Computed values

r2SCAN+rVV10 gives Ba3Ge2N2 (space group P21/m, monoclinic) a Drude plasma frequency of 1.97 eV, a r.m.s. Fermi speed of 4.40 ×10⁵ m/s, a bulk resistivity × electron mean free path of 56.1 ×10⁻¹⁶ Ω m², an ω_p,min of 0.39 eV, a ħω_p (max) of 3.32 eV and a figure of merit ρλ along the optimal transport axis of 19.7 ×10⁻¹⁶ Ω m².